{"compound": "β-Si3N4(0001) with 6.0 NH2 and 6.0 NH per nm²", "system": "band of the N-H stretch of hydrogen-bonded NH2 bonded to Si (the lower in wavenumber of 2 such; one mode per cell) at the reacting site before the step N-Hf(NH2)(NMe2)2* + NH3 → N-Hf(NH2)2(NMe2)* + HNMe2 (earlier: Hf(NMe2)4 binds at N-H and loses NMe2 as HNMe2, then NH3 replaces the grafted group's NMe2 with NH2, releasing HNMe2), 1.5 nm² cell", "method": "r2SCAN+rVV10", "remark": "such values missed their lab check in r2SCAN+rVV10; rough for a hydrogen-bonded group", "anharmonic wavenumber estimated from a Morse potential [1/cm]": 3098}
{"compound": "amorphous In-Ga-Zn-O (In:Ga:Zn = 2:3:1)", "system": "O atom (bonded to 1 In and 2 Ga at 1.84 to 2.07 Å), defect-free, quenched sample 6", "method": "r2SCAN with semicore states", "remark": "such values missed their lab check; a learned potential made the glass", "¹⁷O quadrupolar coupling constant C_Q [MHz]": 5.40}